CdZn3Se4 (Cm) by PET-OMAD-S (machine-learned potential) (remark: without LO-TO splitting) => top optical phonon 214 cm-1
In<sub>2</sub>Ni (I4/mcm) by DFT (PBEsol) (remark: without LO-TO splitting) => top optical phonon 207 cm-1